Within r2SCAN-D4/SMD//B3LYP-D4, the aqueous cleavage of the Si-O bond of Si(NHSiH3)2(OH)-OSiH3 (a cluster model of silicon oxynitride) by H3PO4 (3 further explicit waters, etchant at 1 mol/L, associative path) (remark: this method missed its lab check; the change with temperature is unreliable) is found to have a lg(k/s⁻¹) per bond from Eyring theory at 80 °C and c(etchant) = 1 mol/L of 2.4 and a lg(k/s⁻¹) per bond from Eyring theory at 160 °C and c(etchant) = 1 mol/L of 2.0. Within PBE0-D3(BJ)/SMD//B3LYP-D4, HF$_{2}$⁻-induced Si–Si bond breaking in SiH(OSiH$_{3}$)$_{2}$–SiH$_{3}$ in water (cluster model for native silicon oxide) (microsolvated by 3 extra waters, 1 mol/L etchant, associative route) (remark: this method missed its lab check; the change with temperature is unreliable; rough, as its top isn't a saddle) is found to have a lg(k/s⁻¹) per bond from Eyring theory at 80 °C and c(etchant) = 1 mol/L of 1.5. the aqueous cleavage of the Sn-O bond of Sn(OH)3-OSn(OH)3 (a cluster model of SnO2) by HF (2 further explicit waters, etchant at 1 mol/L, a path on which the metal first binds the new group) was studied in r2SCAN-D4/SMD//B3LYP-D4 (remark: this method missed its lab check; the change with temperature is unreliable; the metal has fewer neighbors than in many solids, so may react far more easily than its film; the metal may hold too few waters; ωB97M-V's barriers on metals are below measured ones; forms with a further bridge, which can be much lower, were left out), where its lg(k/s⁻¹) per bond from Eyring theory at 80 °C and c(etchant) = 1 mol/L equals 6.4. the aqueous cleavage of the Si-N bond of Si(OH)3-NHSi(CH3)3 (a cluster model of SiCN) by HF (3 further explicit waters, etchant at 1 mol/L, associative path) was studied in LC-ωPBE-D3(BJ)/SMD//B3LYP-D4 (remark: this method missed its lab check; the change with temperature is unreliable; ωB97M-V's Si-N barriers are far below those from measured etch rates), where its lg(k/s⁻¹) per bond from Eyring theory at 80 °C and c(etchant) = 1 mol/L equals 7.3. Within PBE0-D3(BJ)/SMD//B3LYP-D4, aqueous In-N scission with the HF/H$_{3}$O⁺ pair as the etchant (In(OH)F(H$_{2}$O)-NHIn(OH)$_{2}$(H$_{2}$O) cluster for InN) (explicit solvation by 3 extra waters, 1 molar etchant in preassociated form, bond from metal to entering group formed first) (remark: this method missed its lab check; the change with temperature is unreliable; the metal has fewer neighbors than in many solids, so may react far more easily than its film; the metal may hold too few waters; ωB97M-V's barriers on metals are below measured ones; forms with a further bridge, which can be much lower, were left out) is found to have a log10 k (Eyring, per bond, k in s⁻¹, 80 °C, 1 M preassociated etchant) of 1.4. the aqueous oxidation of the Si-Si bond of Si(SiH3)(OH)F-SiH3 (a cluster model of silicon) by HO2⁻ (3 further explicit waters, etchant at 1 mol/L, multistep oxidation) was studied in LC-ωPBE-D3(BJ)/SMD//B3LYP-D4 (remark: this method missed its lab check; the change with temperature is unreliable), where its lg(k/s⁻¹) per bond from Eyring theory at 80 °C and c(etchant) = 1 mol/L equals 6.1. Within r2SCAN-D4/SMD//B3LYP-D4, the oxidation reaction of GeH$_{2}$(SiH$_{3}$)-SiH$_{3}$ (cluster representation of SiGe) at its Ge–Si bond with the aqueous H$_{2}$O$_{2}$/F⁻ system (3 extra waters included explicitly, relative to the preassociated etchant at 1 M, multistep oxidation path) (remark: this method missed its lab check; the change with temperature is unreliable; ωB97M-V's barriers for Ge and SiGe are far above those from measured etch rates) is found to have a log10 k (Eyring, per bond, k in s⁻¹, 80 °C, 1 M preassociated etchant) of 1.4. Within r2SCAN-D4/SMD//B3LYP-D4, the oxidation of the In–As bond in the InAs cluster model In(OH)$_{2}$(H$_{2}$O)-AsH$_{2}$ by HO$_{2}$⁻ in water (extra explicit H2O: 3, etchant: 1 mol/L, reaction type: multistep oxidation) (remark: this method missed its lab check; the change with temperature is unreliable; the metal has fewer neighbors than in many solids, so may react far more easily than its film; the metal may hold too few waters; ωB97M-V's barriers on metals are below measured ones) is found to have a lg(k/s⁻¹) per bond from Eyring theory at 80 °C and c(etchant) = 1 mol/L of 3.4. aqueous Ge–Ge bond scission in the Ge model cluster Ge(GeH$_{3}$)F$_{2}$–GeH$_{3}$ by HF (3 more waters included explicitly, 1 mol dm⁻³ etchant, proceeds directly with no adduct) was studied in LC-ωPBE-D3(BJ)/SMD//B3LYP-D4 (remark: this method missed its lab check; the change with temperature is unreliable; ωB97M-V's barriers for Ge and SiGe are far above those from measured etch rates), where its lg(k/s⁻¹) per bond from Eyring theory at 80 °C and c(etchant) = 1 mol/L equals -12.6. Within r2SCAN-D4/SMD//B3LYP-D4, the Si–N bond-breaking reaction between HF$_{2}$⁻ and a cluster mimicking silicon nitride (SiH(OH)$_{2}$-NHSiH$_{3}$) under aqueous conditions (microsolvated by 3 extra waters, 1 mol/L etchant, associative route) (remark: this method missed its lab check; the change with temperature is unreliable; ωB97M-V's Si-N barriers are far below those from measured etch rates) is found to have a lg(k/s⁻¹) per bond from Eyring theory at 80 °C and c(etchant) = 1 mol/L of 5.3. Within ωB97M-V/C-PCM//B3LYP-D4, aqueous H$_{2}$O$_{2}$ oxidation of the Ge–H bond in the SiGe model cluster Ge(SiH$_{3}$)$_{2}$F–H (extra explicit H2O: 3, etchant: 1 mol/L, reaction type: multistep oxidation) (remark: this method missed its lab check; the change with temperature is unreliable; probably too high, as this functional overestimates saddles with a long O-O bond; ωB97M-V's barriers for Ge and SiGe are far above those from measured etch rates) is found to have a lg(k/s⁻¹) per bond from Eyring theory at 80 °C and c(etchant) = 1 mol/L of -9.7. the aqueous-phase scission of the Si-C linkage by F⁻ in the SiF$_{3}$-CH$_{3}$ cluster representing a low-κ organosilicate dielectric (microsolvated by 4 extra waters, 1 mol/L etchant, associative route) was studied in r2SCAN-D4/SMD//B3LYP-D4 (remark: this method missed its lab check; the change with temperature is unreliable), where its lg(k/s⁻¹) per bond from Eyring theory at 80 °C and c(etchant) = 1 mol/L equals -4.0. Within LC-ωPBE-D3(BJ)/SMD//B3LYP-D4, the aqueous cleavage of the Si-O bond of Si(OH)3-OB(OH)3⁻ (a cluster model of borosilicate glass) by water (helped by H3PO4) (microsolvated by 3 extra waters, 1 mol/L etchant, associative route) (remark: this method missed its lab check; the change with temperature is unreliable) is found to have a lg(k/s⁻¹) per bond from Eyring theory at 80 °C and c(etchant) = 1 mol/L of 2.0 and a lg(k/s⁻¹) per bond from Eyring theory at 160 °C and c(etchant) = 1 mol/L of 2.5. Within PBE0-D3(BJ)/SMD//B3LYP-D4, the aqueous cleavage of the Si-C bond of Si(OH)3-CH2OH (a cluster model of a low-k film, as made or after a plasma) by HF2⁻ (microsolvated by 3 extra waters, 1 mol/L etchant, associative route) (remark: this method missed its lab check; the change with temperature is unreliable; B3LYP-D4 and ωB97M-V disagree, so the saddle may be misplaced) is found to have a lg(k/s⁻¹) per bond from Eyring theory at 80 °C and c(etchant) = 1 mol/L of -9.2. the cleavage of the B–O bond in the borosilicate glass model cluster B(OH)$_{2}$–OSi(OH)$_{3}$ by aqueous F⁻ (microsolvated by 3 extra waters, 1 mol/L etchant, associative route) was studied in ωB97M-V/C-PCM//B3LYP-D4 (remark: this method missed its lab check; the change with temperature is unreliable), where its lg(k/s⁻¹) per bond from Eyring theory at 80 °C and c(etchant) = 1 mol/L equals 3.0. the aqueous oxidation of the Si-Si bond of Si(OH)3-SiH3 (a cluster model of silicon) by H2O2 with NH3 (3 further explicit waters, etchant at 1 mol/L, its parts already together, multistep oxidation) was studied in PBE0-D3(BJ)/SMD//B3LYP-D4 (remark: this method missed its lab check; the change with temperature is unreliable), where its log10 k (Eyring, per bond, k in s⁻¹, 80 °C, 1 M preassociated etchant) equals 3.9. H$_{3}$PO$_{4}$-facilitated water attack on cluster-modeled SiGe (Ge(SiH$_{3}$)(OH)$_{2}$-SiH$_{3}$) with Ge-Si bond rupture in an aqueous medium (3 more waters included explicitly, 1 mol dm⁻³ etchant, proceeds directly with no adduct) was studied in PBE0-D3(BJ)/SMD//B3LYP-D4 (remark: this method missed its lab check; the change with temperature is unreliable; a lower path may exist; ωB97M-V's barriers for Ge and SiGe are far above those from measured etch rates), where its lg(k/s⁻¹) per bond from Eyring theory at 80 °C and c(etchant) = 1 mol/L equals -13.5 and its lg(k/s⁻¹) per bond from Eyring theory at 160 °C and c(etchant) = 1 mol/L equals -10.7. Within ωB97M-V/C-PCM//B3LYP-D4, H$_{3}$PO$_{4}$-mediated Si–N bond cleavage in the Si(OH)$_{3}$-NHSiH$_{3}$ cluster model of SiN_x in water (microsolvated by 3 extra waters, 1 mol/L etchant, associative route) (remark: this method missed its lab check; the change with temperature is unreliable; ωB97M-V's Si-N barriers are far below those from measured etch rates) is found to have a lg(k/s⁻¹) per bond from Eyring theory at 80 °C and c(etchant) = 1 mol/L of 5.1 and a lg(k/s⁻¹) per bond from Eyring theory at 160 °C and c(etchant) = 1 mol/L of 4.4. the breaking of the Si–O bond by aqueous H$_{3}$PO$_{4}$ in a Si(NH$_{2}$)$_{2}$(OH)-OSiH$_{3}$ cluster representing silicon oxynitride (microsolvated by 3 extra waters, 1 mol/L etchant, associative route) was studied in PBE0-D3(BJ)/SMD//B3LYP-D4 (remark: this method missed its lab check; the change with temperature is unreliable; probably overstates the barrier, as another protonated group would leave first; a lower path may exist), where its lg(k/s⁻¹) per bond from Eyring theory at 80 °C and c(etchant) = 1 mol/L equals 1.5 and its lg(k/s⁻¹) per bond from Eyring theory at 160 °C and c(etchant) = 1 mol/L equals 3.6. the aqueous cleavage of the Si-Cl bond of Si(OSiH3)2(OH)-Cl (a cluster model of SiO2 with leftover Cl) by F⁻ (microsolvated by 3 extra waters, 1 mol/L etchant, associative route) was studied in LC-ωPBE-D3(BJ)/SMD//B3LYP-D4 (remark: this method missed its lab check; the change with temperature is unreliable), where its lg(k/s⁻¹) per bond from Eyring theory at 80 °C and c(etchant) = 1 mol/L equals 5.8. the aqueous cleavage of the Si-O bond of SiF3-OSi(OH)F2 (a cluster model of SiO2) by HF2⁻ (3 further explicit waters, etchant at 1 mol/L, associative path) was studied in LC-ωPBE-D3(BJ)/SMD//B3LYP-D4 (remark: this method missed its lab check; the change with temperature is unreliable), where its lg(k/s⁻¹) per bond from Eyring theory at 80 °C and c(etchant) = 1 mol/L equals 8.5. Within LC-ωPBE-D3(BJ)/SMD//B3LYP-D4, the aqueous cleavage of the Si-O bond of SiF2-O in the ring SiF2O(SiH2O)3 (a cluster model of SiO2) by F⁻ (microsolvated by 3 extra waters, 1 mol/L etchant, associative route) (remark: this method missed its lab check; the change with temperature is unreliable) is found to have a lg(k/s⁻¹) per bond from Eyring theory at 80 °C and c(etchant) = 1 mol/L of 5.0. Within LC-ωPBE-D3(BJ)/SMD//B3LYP-D4, Ge–H bond rupture by F⁻(aq) in the Ge model cluster Ge(GeH$_{3}$)$_{2}$(OH)–H (3 more waters included explicitly, 1 mol dm⁻³ etchant, proceeds directly with no adduct) (remark: this method missed its lab check; the change with temperature is unreliable; rough, as its top isn't a saddle; ωB97M-V's barriers for Ge and SiGe are far above those from measured etch rates) is found to have a lg(k/s⁻¹) per bond from Eyring theory at 80 °C and c(etchant) = 1 mol/L of -12.1. Within r2SCAN-D4/SMD//B3LYP-D4, the splitting of the silicon–chlorine bond of SiH$_{2}$(SiH$_{3}$)–Cl (a cluster mimicking silicon etched with a halogen) by OH⁻ in water (3 more waters included explicitly, 1 mol dm⁻³ etchant, proceeds directly with no adduct) (remark: this method missed its lab check; the change with temperature is unreliable; rough, as its top isn't a saddle) is found to have a lg(k/s⁻¹) per bond from Eyring theory at 80 °C and c(etchant) = 1 mol/L of 7.4.